Computed values

compound & symmetry & theory & remark & enthalpy of formation [eV/atom] \\
\hline
MoWTe$_4$ & P-6m2 & LAK & doubtful: it includes the strain energy of another functional's geometry & -0.09 \\
Cd$_2$Hg$_2$SeTe$_3$ & Cm & LDA & doubtful: it includes the strain energy of another functional's geometry & -0.22 \\